When a (110)-oriented surface of zinc-blende SiGe (21.5 Å film with H-terminated surfaces) is calculated with LAK (remark: doubtful: it includes the strain energy of another functional's geometry), the surface energy relative to the bulk and H2 molecules is 0.171 J/m². When a (0001)-oriented surface of SnGe [#166] (14.4 Å film with H-terminated surfaces) is calculated with GGA-PBE, the surface energy relative to the bulk and H2 molecules is 0.419 J/m². We ran r²SCAN on a (111)-oriented surface of Ge (16.4 Å film with H-terminated surfaces) (remark: doubtful: it includes the strain energy of another functional's geometry) and found that its surface energy relative to the bulk and H2 molecules is 0.311 J/m². We ran PET-OMat-S (machine-learned potential) on the (001) surface of diamond cubic Si [Fd-3m] (9.5 Å film, hydrogen-capped) and found that its surface energy relative to the bulk and H2 molecules is 0.384 J/m². We ran PBE+D3 on the (10-10) surface of 4H-SiC [P63mc] (10.7 Å film, hydrogen-capped) (remark: doubtful: it includes the strain energy of another functional's geometry) and found that its surface energy relative to the bulk and H2 molecules is 0.053 J/m². When a (001)-oriented surface of diamond cubic Sn (10.0 Å film with H-terminated surfaces) is calculated with PET-OMAD-S (machine-learned potential), the surface energy relative to the bulk and H2 molecules is 0.644 J/m².